Computed values

With transition-state theory on ωB97M-V//r2SCAN+rVV10 with a CCSD(T) cluster correction, we obtain for the etch step (*O)2SiF2 + CF3(g) → (*O)SiF2• + *OCF3 (CF3• breaking the Si-O back bond, from the O side; once the site has reacted with 1 HF) on amorphous SiO2 (4.1 F nm⁻²) (site with one Si atom initially bonded to two F (1.56, 1.57 Å) and two O (1.60, 1.60 Å), 1.45 nm² surface cell) (remark: this method missed its lab check on barriers; a structure isn't fully relaxed; one patch of a glass that a learned potential made; one site of one small amorphous model; semilocal DFT tends to lower or remove radicals' barriers; the surface is metastable, as it has a lower form) a log10 of the rate of crossing the barrier in s⁻¹ (from the gas at 1 Torr, per free site, 25 °C) of -60.8, a log10 of the rate of crossing the barrier in s⁻¹ (from the gas at 1 Torr, per free site, 250 °C) of -34.0 and a log10 of the rate of crossing the barrier in s⁻¹ (from the gas at 1 Torr, per free site, 600 °C) of -19.6.

With r2SCAN ΔSCF on r2SCAN+rVV10 geometries, we obtain for a Mo atom (bonded to O and 4 Cl, and to F of the surface) of intact adsorbed MoOCl4 on fluorinated m-HfO2(-111) at a coverage of 18.3 F atoms nm⁻² (0.76 nm⁻² coverage) (remark: not checked against measurements; the surface is metastable, as it has a lower form; less sure for a transition metal in a compound) a core-level Mo 3d5/2 binding-energy shift (relative to Mo bonded to O and 4 Cl in gaseous MoOCl4) of -0.96 eV, an initial-state part of the Mo 3d5/2 shift (relative to Mo bonded to O and 4 Cl in gaseous MoOCl4) of -0.11 eV and a final-state (screening) part of the Mo 3d5/2 shift (relative to Mo bonded to O and 4 Cl in gaseous MoOCl4) of -0.85 eV.